Simulation summary

Sr₂ScLaIr (space group P4/mmm, #123) by r²SCAN-L => ΔE_f 0.01 eV/atom